Simulation summary

r2SCAN on r2SCAN+rVV10 geometries predicts that intact adsorbed acetic acid on Si(100)-(2×1), with one OH and one H on each dimer, and every OH on the same side of the row (coverage 0.85 per nm²) (remark: at best metastable, as a reacted form is lower) has a change in vacuum level on adsorption (after minus before) of -0.09 eV.
r2SCAN on r2SCAN+rVV10 geometries gives reacted B2H6 (rearranged) on hydroxylated monoclinic HfO2(-111), with 2.3 terminal OH and 2.3 bridging OH per nm² (coverage 0.76 per nm²) (remark: other products may be lower) a change in vacuum level on adsorption (after minus before) of 0.19 eV.
r2SCAN on r2SCAN+rVV10 geometries gives intact adsorbed SiMe2(NMe2)2 on dried amorphous SiO2, with strained, exposed Si and 1.4 free OH per nm² (coverage 0.69 per nm²) (remark: one small patch, and a learned potential made the glass; the surface is metastable, as it has a lower form) a change in vacuum level on adsorption (after minus before) of -1.34 eV.
r2SCAN on r2SCAN+rVV10 geometries gives reacted MeSO3H (split into CH3O3S (on Al) and H (on O)) on am-Al2O3 with a surface OH concentration of 7.2 per nm² (adsorbed at an areal density of 0.90/nm²) (remark: one small patch, and a learned potential made the glass; the surface is metastable, as it has a lower form; other products may be lower) a change in vacuum level on adsorption (after minus before) of -0.60 eV.
r2SCAN on r2SCAN+rVV10 geometries predicts that intact adsorbed N2H4 on am-InGaZnO4 with a surface OH concentration of 6.9 per nm² (adsorbed at an areal density of 0.86/nm²) (remark: one small patch, and a learned potential made the glass; the surface is metastable, as it has a lower form) has a change in vacuum level on adsorption (after minus before) of -0.01 eV.
r2SCAN on r2SCAN+rVV10 geometries predicts that intact adsorbed AlMe2Cl on amorphous Si3N4 with 4.3 NH2 and 4.3 NH per nm² (coverage 0.86 per nm²) (remark: one small patch, and a learned potential made the glass; the surface is metastable, as it has a lower form) has a change in vacuum level on adsorption (after minus before) of 1.11 eV.